Calculated properties

At the r²SCAN+rVV10 with HSE06 band edges level, P4mm BaTiO3(100) on F-43m CdS(110) shows a ΔE_v (BaTiO3 relative to CdS) of -1.43 eV and a ΔE_c (BaTiO3 relative to CdS) of -0.259 eV.
According to r²SCAN+rVV10 with HSE06 band edges, the SrCN2 (01-12)/NaI (110) heterojunction has a ΔE_v (SrCN2 relative to NaI) of 0.221 eV and a ΔE_c (SrCN2 relative to NaI) of 0.160 eV.
At the r²SCAN+rVV10 with HSE06 band edges level, the Ge3N4 (10-10)/CuInS2 (101) heterojunction shows a ΔE_v (Ge3N4 relative to CuInS2) of -2.01 eV and a ΔE_c (Ge3N4 relative to CuInS2) of 0.626 eV.
At the r²SCAN+rVV10 with HSE06 band edges level, the SrF2 (111)/Y2Si2O7 (110) heterojunction shows a ΔE_v (SrF2 relative to Y2Si2O7) of -2.51 eV and a ΔE_c (SrF2 relative to Y2Si2O7) of -0.0549 eV.
At the r²SCAN+rVV10 with HSE06 band edges level, the orthorhombic SrZrO3 (001)/orthorhombic perovskite BaTiO3 (010) heterojunction, lattice match 3 shows a ΔE_v (SrZrO3 relative to BaTiO3) of -0.238 eV and a ΔE_c (SrZrO3 relative to BaTiO3) of 1.55 eV.
When the interface of HfO2 with ZnO is measured, the conduction band offset is 2.29 eV (HfO2's edge is the higher). At the r²SCAN+rVV10 with HSE06 band edges level, the ZnO (10-10)/ferroelectric orthorhombic HfO2 (100) heterojunction shows a ΔE_v (ZnO relative to HfO2) of 1.21 eV and a ΔE_c (ZnO relative to HfO2) of -2.30 eV.
According to r²SCAN+rVV10 with HSE06 band edges, the InGaSb2 (001) [zincblende (100)]/MgSe (100) heterojunction has a ΔE_v (InGaSb2 relative to MgSe) of 1.93 eV and a ΔE_c (InGaSb2 relative to MgSe) of -0.496 eV.
According to r²SCAN+rVV10 with HSE06 band edges, P4/nmm PbClF(001) on Fm-3m BaS(100) has a ΔE_v (PbClF relative to BaS) of -1.85 eV and a ΔE_c (PbClF relative to BaS) of -0.625 eV.